First-principles data

When LuInP2O8 [I-4m2] is calculated with LDA, the formation enthalpy is -2.80 eV per atom.